- Au2AgIn2 in Pmmn, neutral In interstitial, 30-atom cell, from the pure elements: vdW-DF-cx (remark: doubtful: it includes the strain energy of another functional's geometry) formation energy 0.32 eV
- monoclinic Ca2Cr2O5 (calcium chromium oxide) in No. 8, magnesium at the chromium position (Mg_Cr) (4-fold site), substituted fraction x = 1/8: HSE06 (remark: not the ground state) calculated widest gap near the Fermi level 2.261 eV, calculated gap between filled and empty levels 2.261 eV, net spin moment of the cell 20 μB, largest spin moment on one atom 2.558 μB
- trigonal Ba3MnSb2O6 in No. 164, (10-10) slab, slab thickness = 15.0 Å: r2SCAN (remark: doubtful: this method may have relaxed the cell to another structure than the given one) largest spin moment on one atom 4.282 μB
- orthorhombic In-Sn compound In7Sn5 in No. 25: r2SCAN formation energy 0.10 eV per atom
- tetragonal Rb2MgCl2Br2 in No. 139: HSE06 calculated band gap 5.53 eV
- monoclinic BiMnSe3 (bismuth manganese selenide) in No. 11, (010) slab, slab thickness = 7.3 Å: r2SCAN (remark: doubtful: it includes the strain energy of another functional's geometry) surface energy 0.32 J/m²
- Y2CN2O2 in P-3m1: r2SCAN volume 13.9 Å³ per atom
- tetragonal Ru-Co compound Ru4Co5 in No. 139: HSE06 (remark: doubtful) volume 12.6 Å³ per atom
- monoclinic HgC4N2H4Br2 in No. 12, (100) slab, slab thickness = 11.9 Å: r2SCAN distance between the film's outermost nuclei 10.29 Å, shortest distance between two atoms 1.083 Å
- HfZrSiGeO8 in I-4m2: r2SCAN volume 11.2 Å³ per atom
- cubic ZrNH in No. 216, (110) slab, slab thickness = 3.5 Å: PBEsol ionization energy 5.06 eV
- InGa2Al3Sb2P4 in P1: PET-OMAD-S+D3(BJ) (machine-learned potential) shear modulus (Hill average) 34.66 GPa, Young's modulus (Hill average) 89.30 GPa, highest zone-centre vibration of the computed cell 438.9 cm⁻¹, energy of mixing from InGa2Al3Sb6 and InGa2Al3P6 in the R3 structure 27.48 meV/atom, Poisson's ratio (Hill average) 0.288, Vickers hardness (empirical estimate) 5.233 GPa
- YTaGe in P4/nmm, (100) surface, 4.0 Å film: vdW-DF3-opt1 work function 3.45 eV
- rhombohedral Li4RuH6 (lithium ruthenium hydride) in No. 167, neutral oxygen in an interstitial position (O_i), supercell size: 44 atoms, reference: pure elements: PBEsol formation energy -2.46 eV
- Fe5Ni6Ge (iron nickel germanide), slab model of the (001) surface, slab thickness of about 10 Å, indexed in the ordered cell, Fe atoms nearest the surface replaced with Co: GAM calculated band gap 0.00 eV
- rhombohedral NiZrF6 (nickel zirconium fluoride) in No. 148, neutral vacancy on the zirconium sublattice (V_Zr), 32-atom host supercell: HLE16 (remark: doubtful) net spin moment of the cell 12 μB, largest spin moment on one atom 1.898 μB
- BaAs2O6 in C2/c, Sn substituting for As (6-fold site), 1 in 8: r2SCAN+D3(BJ) net spin moment of the cell 1 μB, largest spin moment on one atom 0.108 μB
- trigonal Sc3RuGa3Ge2 (scandium ruthenium gallium germanide) in No. 157, neutral scandium interstitial (Sc_i), 54-atom host supercell: r2SCAN+D3(BJ)-ATM density of states within about 0.4 eV of the Fermi level 0.325 states/eV per atom
- rhombohedral Ni-Sn compound Ni5Sn in No. 155, neutral vacancy on the nickel sublattice (V_Ni) (next to 9 Ni and 3 Sn), 24-atom host supercell: PBEsol+DMFT largest lasting moment of a d shell in the paramagnet 0.225 μB, largest instantaneous moment of a d shell 1.015 μB
- SrAuO2 in R-3m: TM volume 19.9 Å³ per atom
- trigonal CsCaInBr6 (cesium calcium indium bromide) in No. 149: r2SCAN formation energy -1.82 eV per atom
- rhombohedral CsTcF6 (cesium technetium fluoride) in No. 166: PBEsol (remark: doubtful: the average over energy may be far from the value at the Fermi level itself, and can even change the other way) density of states within about 0.4 eV of the Fermi level 1.043 states/eV per atom
- hexagonal Sr-In compound SrIn5 in No. 191, (10-10) slab, slab thickness = 17.9 Å: r2SCAN+rVV10 density of states within about 0.2 eV of the Fermi level 0.555 states/eV per atom
- HfMoGe in Pnma, (100) surface, 3.5 Å film: PBEsol work function 3.74 eV
- BaVS2O8 in R-3, W substituting for V, 1 in 4: HSE06 calculated gap between filled and empty levels 1.758 eV, net spin moment of the cell 11 μB, largest spin moment on one atom 2.703 μB
- Nb4AlC2As in P-6m2, (11-20) surface, 6.4 Å film: HSE12s density of states within about 0.2 eV of the Fermi level 0.495 states/eV per atom
- MgAuF5 in P-1, Ag substituting for Mg, 1 in 4: PBEsol net spin moment of the cell 1 μB, largest spin moment on one atom 0.533 μB
- monoclinic Ta-Nb compound TaNb10 in No. 12, (110) slab, slab thickness = 9.6 Å: HSE06 calculated band gap 0.00 eV
- rhombohedral Fe-Ir compound Fe2Ir3 in No. 166, (10-11) slab, slab thickness = 6.9 Å: r2SCAN mean distance to the nearest neighbour 2.501 Å, distance between the film's outermost nuclei 6.308 Å, shortest distance between two atoms 2.460 Å
- ZrSn3S7Se in Pm, neutral S vacancy (site 6 of 7), 36-atom cell, from the pure elements: PET-OMat-S+D3(BJ) (machine-learned potential) formation energy 1.87 eV
- rhombohedral ordered In0.875Ga0.125P0.5As0.5 in No. 160: HISS calculated widest gap near the Fermi level 0.920 eV, calculated gap between filled and empty levels 0.920 eV
- Mg5Cu in P-62m: r2SCAN formation energy 0.03 eV per atom